isolated system of one neutral cobalt atom and one neutral rubidium atom, unrestricted formalism, lowest electronic state obtained; scalar-relativistic r2SCAN; expectation value of the total spin-squared operator S² at r = 2 Å: 2.06; expectation value of the total spin-squared operator S² at r = 2.2 Å: 2.05; expectation value of the total spin-squared operator S² at r = 2.4 Å: 2.04
isolated system of one neutral manganese atom and one neutral zirconium atom, unrestricted formalism, lowest electronic state obtained; scalar-relativistic r2SCAN; expectation value of the total spin-squared operator S² at r = 0.25 Å: 0.76; expectation value of the total spin-squared operator S² at r = 0.3 Å: 3.76; expectation value of the total spin-squared operator S² at r = 0.35 Å: 3.76; expectation value of the total spin-squared operator S² at r = 0.4 Å: 3.76; expectation value of the total spin-squared operator S² at r = 0.45 Å: 3.76; expectation value of the total spin-squared operator S² at r = 0.5 Å: 0.85
isolated system of one neutral rubidium atom and one neutral rhodium atom, unrestricted formalism, lowest electronic state obtained; scalar-relativistic r2SCAN; expectation value of the total spin-squared operator S² at r = 1.3 Å: 0.00; expectation value of the total spin-squared operator S² at r = 1.4 Å: 0.00; expectation value of the total spin-squared operator S² at r = 1.5 Å: 0.00; expectation value of the total spin-squared operator S² at r = 1.6 Å: 0.00; expectation value of the total spin-squared operator S² at r = 1.8 Å: 0.00; expectation value of the total spin-squared operator S² at r = 2 Å: 0.00
single gas-phase pair of neutral Sn atoms, unrestricted formalism, lowest electronic state obtained; scalar-relativistic r2SCAN; expectation value of the total spin-squared operator S² at r = 1.4 Å: 0.00; expectation value of the total spin-squared operator S² at r = 1.5 Å: 0.00; expectation value of the total spin-squared operator S² at r = 1.6 Å: 0.00; expectation value of the total spin-squared operator S² at r = 1.8 Å: 0.00; expectation value of the total spin-squared operator S² at r = 2 Å: 0.00; expectation value of the total spin-squared operator S² at r = 2.2 Å: 2.01
isolated system of one neutral nickel atom and one neutral tellurium atom, unrestricted formalism, lowest electronic state obtained; scalar-relativistic r2SCAN; expectation value of the total spin-squared operator S² at r = 0.3 Å: 2.00; expectation value of the total spin-squared operator S² at r = 0.35 Å: 1.00; expectation value of the total spin-squared operator S² at r = 0.4 Å: 2.00; expectation value of the total spin-squared operator S² at r = 0.45 Å: 0.00; expectation value of the total spin-squared operator S² at r = 0.5 Å: 0.00; expectation value of the total spin-squared operator S² at r = 0.6 Å: 0.00
isolated system of one neutral rhodium atom and one neutral silver atom, unrestricted formalism, lowest electronic state obtained; scalar-relativistic r2SCAN; expectation value of the total spin-squared operator S² at r = 1.4 Å: 0.00; expectation value of the total spin-squared operator S² at r = 1.5 Å: 0.00; expectation value of the total spin-squared operator S² at r = 1.6 Å: 0.00; expectation value of the total spin-squared operator S² at r = 1.8 Å: 2.01; expectation value of the total spin-squared operator S² at r = 2 Å: 2.02; expectation value of the total spin-squared operator S² at r = 2.2 Å: 2.02
an isolated pair of neutral Ca and Tl atoms, lowest electronic state found, spin-unrestricted; scalar-relativistic r2SCAN; expectation value of the total spin-squared operator S² at r = 1.3 Å: 0.76; expectation value of the total spin-squared operator S² at r = 1.4 Å: 3.76; expectation value of the total spin-squared operator S² at r = 1.5 Å: 3.76; expectation value of the total spin-squared operator S² at r = 1.6 Å: 3.76; expectation value of the total spin-squared operator S² at r = 1.8 Å: 3.76; expectation value of the total spin-squared operator S² at r = 2 Å: 3.76
isolated system of one neutral palladium atom and one neutral indium atom, unrestricted formalism, lowest electronic state obtained; scalar-relativistic r2SCAN; expectation value of the total spin-squared operator S² at r = 0.35 Å: 8.78; expectation value of the total spin-squared operator S² at r = 0.4 Å: 3.77; expectation value of the total spin-squared operator S² at r = 0.45 Å: 3.76; expectation value of the total spin-squared operator S² at r = 0.5 Å: 15.76; expectation value of the total spin-squared operator S² at r = 0.6 Å: 0.76; expectation value of the total spin-squared operator S² at r = 0.7 Å: 0.76
isolated system of one neutral gold atom and one neutral lead atom, unrestricted formalism, lowest electronic state obtained; scalar-relativistic r2SCAN; expectation value of the total spin-squared operator S² at r = 1.6 Å: 0.75; expectation value of the total spin-squared operator S² at r = 1.8 Å: 0.75; expectation value of the total spin-squared operator S² at r = 2 Å: 0.75; expectation value of the total spin-squared operator S² at r = 2.2 Å: 0.75; expectation value of the total spin-squared operator S² at r = 2.4 Å: 0.75
an isolated pair of neutral He and As atoms, lowest electronic state found, spin-unrestricted; scalar-relativistic r2SCAN; expectation value of the total spin-squared operator S² at r = 2.2 Å: 3.75; expectation value of the total spin-squared operator S² at r = 2.4 Å: 3.75; expectation value of the total spin-squared operator S² at r = 2.6 Å: 3.75; expectation value of the total spin-squared operator S² at r = 2.8 Å: 3.75; expectation value of the total spin-squared operator S² at r = 3 Å: 3.75
an isolated pair of neutral Al and Cd atoms, lowest electronic state found, spin-unrestricted; scalar-relativistic r2SCAN; expectation value of the total spin-squared operator S² at r = 1.8 Å: 0.76; expectation value of the total spin-squared operator S² at r = 2 Å: 0.76; expectation value of the total spin-squared operator S² at r = 2.2 Å: 0.76; expectation value of the total spin-squared operator S² at r = 2.4 Å: 0.76; expectation value of the total spin-squared operator S² at r = 2.6 Å: 0.76
isolated system of one neutral iron atom and one neutral selenium atom, unrestricted formalism, lowest electronic state obtained; scalar-relativistic r2SCAN; expectation value of the total spin-squared operator S² at r = 0.25 Å: 2.00; expectation value of the total spin-squared operator S² at r = 0.3 Å: 2.00; expectation value of the total spin-squared operator S² at r = 0.35 Å: 2.01; expectation value of the total spin-squared operator S² at r = 0.4 Å: 2.00; expectation value of the total spin-squared operator S² at r = 0.45 Å: 2.01; expectation value of the total spin-squared operator S² at r = 0.5 Å: 2.03